a-InGaO (In:Ga = 1:1), In atom (bonded to 6 O; 3.78 Å from the defect) at an O vacancy holding two H (charge +2; as one H on metal and a hydroxyl; the missing O was bonded to 1 In and 2 Ga; nearest metals In at 2.0 Å, Ga at 2.2 Å, Ga at 2.2 Å, Ga at 3.2 Å and In at 3.3 Å) by LAK on r2SCAN geometries (remark: such values missed their lab check, which had only other elements; a learned potential made the glass; the structure isn't a minimum in HSE06) => quadrupole coupling C_Q of ¹¹⁵In 137 MHz
Si (elemental silicon), gold on a lattice site complexed with indium on a lattice site, total spin moment of 2 μB in the 0 charge state and 1 μB in the -1 charge state by r2SCAN meta-GGA (remark: the spin is unsure; a lower electronic state was found; such values missed their lab check) => relaxation energy (charge 0, from the geometry of charge -1) 0.11 eV, Huang Rhys factor (charge 0, from the geometry of charge -1) 7.7, effective phonon energy (charge 0, along the 0/-1 configuration coordinate) 14 meV, relaxation energy (charge -1, from the geometry of charge 0) 0.08 eV, Huang Rhys factor (charge -1, from the geometry of charge 0) 6.1, effective phonon energy (charge -1, along the 0/-1 configuration coordinate) 14 meV
an isolated pair of neutral S and Ca atoms, lowest electronic state found, classical scattering by the repulsive part of the potential, by centre-of-mass energy by scalar-relativistic CCSD(T) (remark: not checked against measurements; less sure, as one determinant describes the pair poorly) => momentum-transfer cross section (at 100 eV) 3.40 Å², momentum-transfer cross section (at 300 eV) 1.97 Å², momentum-transfer cross section (at 1000 eV) 0.867 Å², momentum-transfer cross section (at 3000 eV) 0.377 Å²
beta-Ga2O3 (space group C2/m), F on O's site next to a vacancy of O, in its lowest form at each charge by HSE06 hybrid DFT (remark: not checked against measurements) => lowest principal value of the elastic dipole (positive if it expands the crystal) (charge +1, Fermi level at the valence band top) -9.0 eV, middle principal value of the elastic dipole (positive if it expands the crystal) (charge +1, Fermi level at the valence band top) -0.4 eV, highest principal value of the elastic dipole (positive if it expands the crystal) (charge +1, Fermi level at the valence band top) 2.4 eV
otherwise H-covered Si(001)-2×1, reaction SiHCl3(g) → SiHCl2* + Cl* (dissociative adsorption) at neighbouring atoms of two dimers in one row (bare Ge and bare Ge), 2.36 nm² cell by transition-state theory on rev-vdW-DF2//r2SCAN+rVV10 (remark: r2SCAN+rVV10 missed its lab check on barriers) => log10 of the rate constant of crossing the barrier in s⁻¹ (from the adsorbed state, 800 °C) 11.2, log10 of the rate constant of crossing the barrier in s⁻¹ (from the adsorbed state, 1000 °C) 11.3
amorphous In-Ga oxide (In:Ga = 1:5), O atom (bonded to 1 In and 3 Ga at 1.98 to 2.29 Å), defect-free, quenched sample 1 by r2SCAN with semicore states (remark: such values missed their lab check; a learned potential made the glass; the sign means little, as η is near 1) => quadrupole coupling C_Q of ¹⁷O -0.82 MHz
Sn substituting for Se in free-standing monolayer 2H-WSe2 by HSE06 hybrid DFT (remark: such values missed their lab check) => transition level above valence band (-1/-2) 2.21 eV, transition level below conduction band (-1/-2) -0.13 eV, transition level relative to the vacuum level (-1/-2) -3.26 eV
Zr adatom on free-standing 1L 1H-WS2 with a V_W + 3V_S defect complex of adjacent sites, cut from the upper face, deposited from above, final relaxed position, 77 atoms in the periodic sheet by r2SCAN+rVV10 => highest filled level relative to the vacuum (on the atom's side) -5.81 eV, lowest empty level relative to the vacuum (on the atom's side) -5.57 eV
anatase (titania), fluorine on the oxygen site complexed with magnesium on the titanium site, charge -1, atom: F with 2 Ti at 2.07 Å, 1 Mg at 2.09 Å and 2 O at 2.52 to 2.53 Å, part of the defect by HSE06 ΔSCF on r2SCAN geometries (remark: such values missed their lab check, which had only other elements) => core-level F 1s binding-energy shift (relative to F on O's site at charge +1) -0.35 eV
InGaZnO4 (amorphous, low density, 5.24 g/cm³), Ga atom (bonded to 4 O; 3.89 Å from the defect) at an O vacancy holding one H (charge +1; as H on metal; the missing O was bonded to 1 Ga and 2 Zn; nearest metals Ga at 1.6 Å, Zn at 2.0 Å, Zn at 2.1 Å, Zn at 3.4 Å and Ga at 3.6 Å) by HSE06 on r2SCAN geometries (remark: such values missed their lab check; a learned potential made the glass) => quadrupole coupling C_Q of ⁷¹Ga 12.6 MHz
m-Hf0.5Zr0.5O2 (110) slab in vacuum (P21/c, 7 cation layers), plane-by-plane Hf/Zr ordering, uncovered surfaces by r2SCAN+rVV10 (remark: this method missed its lab check) => change from the bulk in the spacing between cation layers 1 and 2 (counted from the face with the higher vacuum level) -12.8 %, change from the bulk in the spacing between cation layers 2 and 3 (counted from the face with the higher vacuum level) 9.5 %, change from the bulk in the spacing between cation layers 3 and 4 (counted from the face with the higher vacuum level) -1.5 %, change from the bulk in the spacing between cation layers 4 and 5 (counted from the face with the higher vacuum level) -1.8 %, change from the bulk in the spacing between cation layers 5 and 6 (counted from the face with the higher vacuum level) 6.1 %, change from the bulk in the spacing between cation layers 6 and 7 (counted from the face with the higher vacuum level) -15.2 %
the gas-phase dissociative ionization e⁻ + Al(iPr)Cl2 → Al(iPr)Cl⁺ + Cl + 2 e⁻ by CCSD(T)//ωB97X-D3(BJ) (remark: not checked against measurements) => thermochemical threshold energy at 0 K 11.86 eV
SiO2/GaN stack with interfaces on the polar GaN faces, Si atom (bonded to 3 O at 1.61 to 1.65 Å and 1 Si at 2.42 Å; 1.4 Å from the defect's centre; 5.1 Å into the amorphous SiO2 from the interface at the Ga face (0001) of GaN) at an O vacancy (charge 0; 4.4 Å into the amorphous SiO2 from the interface at the Ga face (0001) of GaN) in a stack by HSE06 ΔSCF (remark: atoms' shifts narrowly missed their lab check; one small model of the interface; the frozen core made Si's shifts 12% too large in test molecules) => core-level Si 2p binding-energy shift (relative to the mean line inside the amorphous SiO2 without the defect) -0.69 eV
Si2N2O (disilicon dinitride oxide) (space group Cmc21), nitrogen on the oxygen site complexed with an oxygen monovacancy, charge 0, spin 1/2, about Cs symmetry, nucleus: Si with 3 N at 1.75 to 1.77 Å, 3.02 Å from the atom with the most spin, mean of 2 alike by r2SCAN on HSE06 geometries => net spin on the atom (in its Voronoi cell) -0.002 electrons
Mo3Al (space group Pm-3n), self-supporting film (orientation (111), thickness 0.75 nm), 11 atomic layers, Al-terminated on both sides, T = 300 K, transport along [10-1] by PBEsol on rescaled r2SCAN geometries (remark: not checked against measurements) => ballistic conductance per width 2.35 G₀/nm, ballistic conductance per cross-sectional area 0.244 ×10¹⁵ S/m², ratio to the bulk's ballistic conductance per area 0.503, ratio to the bulk's conductivity (at the same constant relaxation time) 0.120
In-substituted SiGe (F-43m, Ge-site dopant fraction 6.25%, dopant concentration 1.5×10²¹ cm⁻³), ordered alloy supercell, periodic charge-neutral doping, pristine r2SCAN lattice constants, SOC not included by LAK on r2SCAN geometries (remark: not checked against measurements) => number of free holes per dopant 1
α-cristobalite SiO2(101) with 4.9 Q³ silanols/nm², C atom (in C2H7HfO2S; bonded to 3 H and O; one of 2 alike) of the adsorbed product of the step O-Hf(OMe)3* + H2S → O-Hf(OMe)2(SH)* + MeOH (earlier: Hf(OMe)4 monomer binds at O-H and loses OMe as MeOH), at a coverage of 0.61/nm² by HSE06 ΔSCF on r2SCAN+rVV10 geometries (remark: not checked against measurements; the product may have lower forms) => core-level C 1s binding-energy shift (relative to C bonded to 3 H and O in gaseous Hf(OMe)4) -0.13 eV
SiO2 on Si0.75Ge0.25(110) pseudomorphic to Si, Si dangling bond (backed by three Si, a centre of the Pb family) near the interface, 0.9 Å into the Si0.75Ge0.25 from interface 1, total charge 0, reaction: Si• + H2 → Si-H + H by HSE06 hybrid DFT (remark: one path at one site in one model; the released atom ends up bonded, not free; the reactants have a lower arrangement; the products have a lower arrangement; this method missed its lab check) => reaction energy (final less initial state) 0.15 eV
dissociative ionization of gaseous SnCl4 into SnCl3 + Cl⁺ + 2 e⁻ by electron impact by r2SCAN-D4//ωB97X-D3(BJ) (remark: not checked against measurements) => thermochemical threshold energy at 0 K 16.49 eV
a-HfO2-coated a-InGa3Zn2O8, mean line of the regular O atoms inside the amorphous HfO2 in a stack by HSE06 ΔSCF (remark: one small model of the interface; includes this model's interface dipole) => core-level O 1s binding energy (from the valence band maximum of amorphous InGa3Zn2O8, calibrated to one measured line) 527.16 eV
amorphous InGaZnO_x (In/Ga/Zn molar ratio 5/1/3), O atom (bonded to 2 Ga and 1 Zn at 1.82 to 2.05 Å), undefected host, quenched structure no. 2 by HSE06 on r2SCAN geometries (remark: such values missed their lab check; a learned potential made the glass) => quadrupole coupling C_Q of ¹⁷O 5.92 MHz
gas-phase ion-pair formation e⁻ + TaO(OMe) → TaO⁻ + OCH3⁺ (rearranged) + e⁻ by CCSD(T)//ωB97X-D3(BJ) (remark: not checked against measurements) => thermochemical threshold energy at 0 K 10.93 eV
polar orthorhombic (Pca21) ZrO2 with Y on 6.25% of the cation sites and compensating vacancies on 1.56% of the O sites, (001) film at +2% biaxial strain, one quasi-random Zr30Y2O63 cell, uniform polarization reversal with oxygen crossing the cation planes, through Pbcm by r2SCAN+rVV10 (remark: not checked against measurements) => switching barrier 140.0 meV per formula unit, energy of the reversed state relative to the start, with the dopants left in place 3.1 meV per formula unit, spontaneous polarization (half the charge switched along c) 69.3 μC/cm²
Mo (molybdenum) (space group Im-3m), self-supporting film (orientation (100), thickness 1.1 nm), thickness: 7 atomic layers, top-side adsorbate: ordered F at 10.1 atoms/nm², temperature: 300 K, transport direction: [011] by RPBE on rescaled r2SCAN geometries (remark: not checked against measurements) => ballistic conductance per width 11.7 G₀/nm, ballistic conductance per cross-sectional area 0.818 ×10¹⁵ S/m², ratio to the bulk's ballistic conductance per area 0.700, ratio to the bulk's conductivity (at the same constant relaxation time) 0.349